[HSE06] Al1 O6 Pb2 Ta1 in Fm3̄m: electron effective mass = 0.27 m0
[LDA] La1 Pt1 Sb1 in F4̄3m: electron effective mass = 0.04 m0
[MN15-L] ordered Hg₀.₂₅Zn₀.₇₅Se₀.₇₅Te₀.₂₅ in P3m1: electron effective mass = 0.10 m0
[HSE06] B3 In1 N4 in Pm: electron effective mass = 0.42 m0
[r2SCAN+SOC] Cd1 Pb2 S1 Se1 Te1 in Cm: electron effective mass = 0.25 m0
[PBEsol] CdPb4S5 in Immm: electron effective mass = 0.19 m0
[WC] Ag2 S2 Sr1 in P3̄m1: electron effective mass = 0.14 m0
[r2SCAN] Li2 S1 Se3 Si1 Sr1 in Cm: electron effective mass = 0.41 m0
[PBEsol] B1 Mg3 N3 in P6₃/m: electron effective mass = 0.31 m0
[vdW-DF] Lu2Sn2O7 in C2/m: electron effective mass = 0.38 m0
[PBEsol+D3(BJ)] Cd1 Mg1 Se1 Te2 Zn1 in C2: electron effective mass = 0.11 m0
[PBEsol] B5N4P in I-4 (remark: doubtful): electron effective mass = 0.36 m0
[LDA] B1 F1 Te1 in P3m1 (remark: doubtful): electron effective mass = 0.37 m0
[mBEEF] Ag1 O4 Re1 in I4̄: electron effective mass = 2.04 m0
[vdW-DF3-opt1] ordered Sn₀.₁Si₀.₄Ge₀.₅ in Imm2 (remark: doubtful: the gap is so narrow that the bands may be inverted): electron effective mass = 0.26 m0
[HSE06] Ca1 Se3 Sn2 in Immm: electron effective mass = 0.18 m0